Computed values

## a-Ga<sub>2</sub>O<sub>3</sub>, Ga atom (with a share of the trapped electrons; neighbours O at 1.90, 1.94, 2.07 and 2.34 Å; nearest metal Ga at 2.46 Å; 1.66 Å from the defect) at an O vacancy (charge 0; the missing O was bonded to 3 Ga; nearest metals Ga at 1.1 Å, Ga at 1.7 Å, Ga at 2.6 Å, Ga at 3.1 Å and Ga at 3.5 Å)
r2SCAN meta-GGA results
remark: not checked against measurements; a learned potential made the glass; with the core hole its sign may differ
initial-state Ga 1s binding energy relative to the average for gallium in the defect-free film: 0.42 eV
ΔE<sub>B</sub>(Ga 1s, initial state) with respect to the same site in the defect-free cell: 0.01 eV

## amorphous InGaZnO4, Ga atom (bonded to 5 O; to 4 O without the defect; 3.17 Å from the defect) at an O vacancy (charge 0; the missing O was bonded to 2 Ga and 1 Zn; nearest metals Ga at 1.1 Å, Zn at 2.1 Å, Ga at 2.8 Å, Ga at 3.0 Å and Ga at 3.2 Å)
r2SCAN meta-GGA results
remark: not checked against measurements; a learned potential made the glass; with the core hole its sign may differ
initial-state Ga 1s binding energy relative to the average for gallium in the defect-free film: 0.09 eV
ΔE<sub>B</sub>(Ga 1s, initial state) with respect to the same site in the defect-free cell: 0.04 eV

## a-InGaZnO (In:Ga:Zn = 2:2:1), Ga atom (bonded to 5 O; 3.21 Å from the defect) at interstitial H (charge +1; as a hydroxyl; nearest metals Ga at 2.5 Å, In at 2.7 Å, Ga at 2.8 Å, Zn at 2.8 Å and In at 2.9 Å)
r2SCAN meta-GGA results
remark: not checked against measurements; a learned potential made the glass; without the cell's charged background, about 0.2 eV higher per unit of positive charge; with the core hole its sign may differ
initial-state Ga 1s binding energy relative to the average for gallium in the defect-free film: -0.28 eV
ΔE<sub>B</sub>(Ga 1s, initial state) with respect to the same site in the defect-free cell: 0.11 eV

## a-InGaZnO (In:Ga:Zn = 3:2:1), Ga atom (bonded to 4 O; 2.70 Å from the defect) at interstitial H (charge +1; as a hydroxyl; nearest metals Ga at 2.4 Å, Ga at 2.7 Å, In at 2.8 Å, Ga at 3.1 Å and Ga at 3.4 Å)
r2SCAN meta-GGA results
remark: not checked against measurements; a learned potential made the glass; without the cell's charged background, about 0.2 eV higher per unit of positive charge; with the core hole its sign may differ
initial-state Ga 1s binding energy relative to the average for gallium in the defect-free film: 0.07 eV
ΔE<sub>B</sub>(Ga 1s, initial state) with respect to the same site in the defect-free cell: 0.17 eV

## a-In-Ga-O (cation ratio In:Ga = 1:2), Ga atom (bonded to 5 O; to 4 O without the defect; 3.21 Å from the defect) at an O vacancy (charge 0; the missing O was bonded to 1 In and 2 Ga; nearest metals Ga at 1.6 Å, Ga at 1.8 Å, In at 2.2 Å, Ga at 3.2 Å and Ga at 3.5 Å)
r2SCAN meta-GGA results
remark: not checked against measurements; a learned potential made the glass; with the core hole its sign may differ
initial-state Ga 1s binding energy relative to the average for gallium in the defect-free film: 0.23 eV
ΔE<sub>B</sub>(Ga 1s, initial state) with respect to the same site in the defect-free cell: 0.08 eV

## amorphous In-Ga-Zn oxide (In:Ga:Zn = 1:4:1), Ga atom (bonded to 4 O; 2.42 Å from the defect) (the higher in shift of 2 such) at interstitial H (charge -1; as a hydroxyl; nearest metals Ga at 2.4 Å, Ga at 2.4 Å, Ga at 2.4 Å, Ga at 2.5 Å and Ga at 2.8 Å)
r2SCAN meta-GGA results
remark: not checked against measurements; a learned potential made the glass; it may ionize in a larger cell; metals trap two of the electrons, and in HSE06 such forms are almost never as stable as charge +1; without the cell's charged background, about 0.2 eV higher per unit of positive charge; with the core hole its sign may differ
initial-state Ga 1s binding energy relative to the average for gallium in the defect-free film: 0.71 eV
ΔE<sub>B</sub>(Ga 1s, initial state) with respect to the same site in the defect-free cell: 0.19 eV

## a-InGaZnO (In:Ga:Zn = 1:3:2), Ga atom (bonded to 5 O; 3.48 Å from the defect) at interstitial H (charge -1; as a hydroxyl; nearest metals Zn at 2.4 Å, In at 2.7 Å, In at 2.8 Å, Ga at 2.8 Å and Ga at 3.0 Å)
r2SCAN meta-GGA results
remark: not checked against measurements; a learned potential made the glass; it may ionize in a larger cell; metals trap two of the electrons, and in HSE06 such forms are almost never as stable as charge +1; without the cell's charged background, about 0.2 eV higher per unit of positive charge; with the core hole its sign may differ
initial-state Ga 1s binding energy relative to the average for gallium in the defect-free film: -0.07 eV
ΔE<sub>B</sub>(Ga 1s, initial state) with respect to the same site in the defect-free cell: 0.00 eV

## a-InGaZnO (In:Ga:Zn = 2:1:1), Ga atom (bonded to 5 O; 3.92 Å from the defect) at an O vacancy (charge +2; the missing O was bonded to 2 In, 1 Ga and 1 Zn; nearest metals Zn at 2.2 Å, Ga at 2.4 Å, In at 2.4 Å, In at 2.6 Å and Zn at 3.5 Å)
r2SCAN meta-GGA results
remark: not checked against measurements; a learned potential made the glass; without the cell's charged background, about 0.2 eV higher per unit of positive charge; with the core hole its sign may differ
initial-state Ga 1s binding energy relative to the average for gallium in the defect-free film: 0.17 eV
ΔE<sub>B</sub>(Ga 1s, initial state) with respect to the same site in the defect-free cell: 0.30 eV

## a-InGaZnO (In:Ga:Zn = 3:1:2), Ga atom (bonded to 4 O; 3.29 Å from the defect) at interstitial H (charge -1; as a hydroxyl; nearest metals Ga at 2.5 Å, In at 2.8 Å, Zn at 2.8 Å, Zn at 3.2 Å and Ga at 3.3 Å)
r2SCAN meta-GGA results
remark: not checked against measurements; a learned potential made the glass; it may ionize in a larger cell; metals trap two of the electrons, and in HSE06 such forms are almost never as stable as charge +1; without the cell's charged background, about 0.2 eV higher per unit of positive charge; with the core hole its sign may differ
initial-state Ga 1s binding energy relative to the average for gallium in the defect-free film: -0.02 eV
ΔE<sub>B</sub>(Ga 1s, initial state) with respect to the same site in the defect-free cell: 0.04 eV

## a-Ga-Zn-O (cation ratio Ga:Zn = 5:1), Ga atom (neighbours O at 1.88, 1.94, 1.97 and 1.98 Å; H at 1.68 Å; nearest metal Ga at 2.81 Å; 1.68 Å from the defect) at interstitial H (charge -1; as H on metal; nearest metals Ga at 1.7 Å, Ga at 2.0 Å, Ga at 2.5 Å, Zn at 2.9 Å and Ga at 3.1 Å)
r2SCAN meta-GGA results
remark: not checked against measurements; a learned potential made the glass; usually not the lowest form at this charge; without the cell's charged background, about 0.2 eV higher per unit of positive charge; with the core hole its sign may differ
initial-state Ga 1s binding energy relative to the average for gallium in the defect-free film: -0.11 eV
ΔE<sub>B</sub>(Ga 1s, initial state) with respect to the same site in the defect-free cell: -0.40 eV

## amorphous In-Ga-Zn oxide (In:Ga:Zn = 3:1:1), Ga atom (bonded to 4 O; 3.72 Å from the defect) at an O vacancy holding one H (charge +1; as H on metal; the missing O was bonded to 2 In and 2 Zn; nearest metals Zn at 1.8 Å, In at 2.2 Å, Zn at 2.6 Å, In at 3.1 Å and Ga at 3.1 Å)
r2SCAN meta-GGA results
remark: not checked against measurements; a learned potential made the glass; without the cell's charged background, about 0.2 eV higher per unit of positive charge; with the core hole its sign may differ
initial-state Ga 1s binding energy relative to the average for gallium in the defect-free film: 0.14 eV
ΔE<sub>B</sub>(Ga 1s, initial state) with respect to the same site in the defect-free cell: 0.05 eV

## a-In-Ga-O (cation ratio In:Ga = 1:1), Ga atom (bonded to 4 O; 2.72 Å from the defect) at an O vacancy holding one H (charge +1; as H on metal; the missing O was bonded to 1 In and 2 Ga; nearest metals Ga at 1.8 Å, In at 2.0 Å, Ga at 2.7 Å, Ga at 3.0 Å and In at 3.2 Å)
r2SCAN meta-GGA results
remark: not checked against measurements; a learned potential made the glass; without the cell's charged background, about 0.2 eV higher per unit of positive charge; with the core hole its sign may differ
initial-state Ga 1s binding energy relative to the average for gallium in the defect-free film: 0.16 eV
ΔE<sub>B</sub>(Ga 1s, initial state) with respect to the same site in the defect-free cell: 0.34 eV

## a-Ga-Zn-O (cation ratio Ga:Zn = 1:1), Ga atom (bonded to 5 O; 2.40 Å from the defect) at interstitial H (charge -1; as a hydroxyl; nearest metals Ga at 2.4 Å, Ga at 2.5 Å, Zn at 2.5 Å, Ga at 2.7 Å and Ga at 2.9 Å)
r2SCAN meta-GGA results
remark: not checked against measurements; a learned potential made the glass; metals trap two of the electrons, and in HSE06 such forms are almost never as stable as charge +1; includes a lasting rearrangement of the glass; without the cell's charged background, about 0.2 eV higher per unit of positive charge; with the core hole its sign may differ
initial-state Ga 1s binding energy relative to the average for gallium in the defect-free film: -0.01 eV
ΔE<sub>B</sub>(Ga 1s, initial state) with respect to the same site in the defect-free cell: 0.23 eV

## amorphous In-Ga-Zn oxide (In:Ga:Zn = 1:1:2), Ga atom (bonded to 4 O; 3.76 Å from the defect) at an O vacancy (charge 0; the missing O was bonded to 1 In, 1 Ga and 2 Zn; nearest metals In at 1.5 Å, Zn at 2.2 Å, Zn at 2.3 Å, Ga at 2.7 Å and Zn at 3.5 Å)
r2SCAN meta-GGA results
remark: not checked against measurements; a learned potential made the glass; with the core hole its sign may differ
initial-state Ga 1s binding energy relative to the average for gallium in the defect-free film: -0.49 eV
ΔE<sub>B</sub>(Ga 1s, initial state) with respect to the same site in the defect-free cell: -0.18 eV

## a-Ga-Zn-O (cation ratio Ga:Zn = 1:2), Ga atom (bonded to 4 O; 2.29 Å from the defect) at interstitial H (charge -1; as a hydroxyl; nearest metals Ga at 2.3 Å, Zn at 2.4 Å, Ga at 2.7 Å, Ga at 2.8 Å and Zn at 2.9 Å)
r2SCAN meta-GGA results
remark: not checked against measurements; a learned potential made the glass; metals trap two of the electrons, and in HSE06 such forms are almost never as stable as charge +1; without the cell's charged background, about 0.2 eV higher per unit of positive charge; with the core hole its sign may differ
initial-state Ga 1s binding energy relative to the average for gallium in the defect-free film: 0.18 eV
ΔE<sub>B</sub>(Ga 1s, initial state) with respect to the same site in the defect-free cell: 0.43 eV

## a-InGaZnO (In:Ga:Zn = 2:1:3), Ga atom (bonded to 5 O; 2.48 Å from the defect) at interstitial H (charge +1; as a hydroxyl; nearest metals Zn at 2.3 Å, Zn at 2.4 Å, Ga at 2.5 Å, In at 2.9 Å and In at 2.9 Å)
r2SCAN meta-GGA results
remark: not checked against measurements; a learned potential made the glass; without the cell's charged background, about 0.2 eV higher per unit of positive charge; with the core hole its sign may differ
initial-state Ga 1s binding energy relative to the average for gallium in the defect-free film: -0.11 eV
ΔE<sub>B</sub>(Ga 1s, initial state) with respect to the same site in the defect-free cell: -0.15 eV

## amorphous In-Ga-Zn oxide (In:Ga:Zn = 4:2:3), Ga atom (bonded to 5 O; 3.72 Å from the defect) at an O vacancy (charge 0; the missing O was bonded to 3 In; nearest metals In at 1.6 Å, In at 2.0 Å, In at 2.2 Å, Ga at 3.0 Å and Zn at 3.2 Å)
r2SCAN meta-GGA results
remark: not checked against measurements; a learned potential made the glass; with the core hole its sign may differ
initial-state Ga 1s binding energy relative to the average for gallium in the defect-free film: -0.03 eV
ΔE<sub>B</sub>(Ga 1s, initial state) with respect to the same site in the defect-free cell: -0.05 eV

## amorphous In-Ga-Zn oxide (In:Ga:Zn = 2:3:1), Ga atom (bonded to 4 O; to 5 O without the defect; 3.26 Å from the defect) at interstitial H (charge +1; as a hydroxyl; nearest metals Ga at 2.6 Å, Zn at 2.6 Å, Ga at 2.6 Å, Ga at 2.9 Å and Ga at 3.3 Å)
r2SCAN meta-GGA results
remark: not checked against measurements; a learned potential made the glass; without the cell's charged background, about 0.2 eV higher per unit of positive charge; with the core hole its sign may differ
initial-state Ga 1s binding energy relative to the average for gallium in the defect-free film: 0.24 eV
ΔE<sub>B</sub>(Ga 1s, initial state) with respect to the same site in the defect-free cell: 0.20 eV

## a-InGaZnO (In:Ga:Zn = 1:2:1), Ga atom (bonded to 4 O; 3.36 Å from the defect) at an O vacancy (charge 0; the missing O was bonded to 1 In and 2 Ga; nearest metals Ga at 1.4 Å, In at 1.7 Å, Ga at 2.9 Å, Zn at 3.3 Å and Ga at 3.4 Å)
r2SCAN meta-GGA results
remark: not checked against measurements; a learned potential made the glass; with the core hole its sign may differ
initial-state Ga 1s binding energy relative to the average for gallium in the defect-free film: -0.15 eV
ΔE<sub>B</sub>(Ga 1s, initial state) with respect to the same site in the defect-free cell: -0.25 eV

## a-InGaZnO (In:Ga:Zn = 2:1:2), Ga atom (bonded to 4 O; 3.43 Å from the defect) at an O vacancy holding one H (charge +1; as H on metal; the missing O was bonded to 3 In and 1 Ga; nearest metals Ga at 1.8 Å, In at 2.4 Å, In at 2.5 Å, In at 2.5 Å and Ga at 3.6 Å)
r2SCAN meta-GGA results
remark: not checked against measurements; a learned potential made the glass; without the cell's charged background, about 0.2 eV higher per unit of positive charge; with the core hole its sign may differ
initial-state Ga 1s binding energy relative to the average for gallium in the defect-free film: -0.05 eV
ΔE<sub>B</sub>(Ga 1s, initial state) with respect to the same site in the defect-free cell: 0.09 eV